Ge (Fd-3m) with C on 0.463% of the Ge sites (2.0×10²⁰ cm⁻³), periodic array of neutral dopants, at the undoped r2SCAN lattice, no spin-orbit coupling, conduction band edge taken at L; DFT (r2SCAN) (remark: not checked against measurements); shift on doping of the lowest level into which the conduction band edge splits: -0.116 eV; spectral weight of the lowest level into which the conduction band edge splits: 22 %; shift on doping of the second-lowest level into which the conduction band edge splits: -0.008 eV; spectral weight of the second-lowest level into which the conduction band edge splits: 74 %
Re-doped 2H-MoSe2 (P63/mmc) with 3.12% of Mo sites substituted (5.0×10²⁰ cm⁻³), layered bulk, neutral dopants in a periodic supercell, undoped r2SCAN+rVV10 lattice parameters, without SOC; r2SCAN on r2SCAN+rVV10 geometries (remark: not checked against measurements); shift on doping of the lowest level into which the conduction band edge splits (majority spin): -0.050 eV; spectral weight of the lowest level into which the conduction band edge splits (majority spin): 89 %; shift on doping of the second-lowest level into which the conduction band edge splits (majority spin): 0.032 eV; spectral weight of the second-lowest level into which the conduction band edge splits (majority spin): 9 %
heavily doped InAs (F-43m) with 1.56% substitution of As by O ([O] = 2.8×10²⁰ cm⁻³), non-SOC calculation, ordered array of charge-neutral dopants, undoped r2SCAN+rVV10 cell parameters; DFT (r2SCAN) (remark: not checked against measurements; its carriers are neither clearly free nor bound; the conduction band edge is ill-defined); shift on doping of the lowest level into which the conduction band edge splits: -0.349 eV; spectral weight of the lowest level into which the conduction band edge splits: 68 %; shift on doping of the second-lowest level into which the conduction band edge splits: 0.550 eV; spectral weight of the second-lowest level into which the conduction band edge splits: 29 %
Te-doped Si (Fd-3m, 7.7×10²⁰ cm⁻³, 1.56 at.% substitutional Te), periodically repeated neutral dopants, lattice constants fixed at the undoped r2SCAN values, no SOC; LAK on r2SCAN geometries (remark: not checked against measurements); shift on doping of the lowest level into which the conduction band edge splits: -0.197 eV; spectral weight of the lowest level into which the conduction band edge splits: 76 %; shift on doping of the second-lowest level into which the conduction band edge splits: -0.026 eV; spectral weight of the second-lowest level into which the conduction band edge splits: 9 %; shift on doping of the third-lowest level into which the conduction band edge splits: 0.310 eV; spectral weight of the third-lowest level into which the conduction band edge splits: 12 %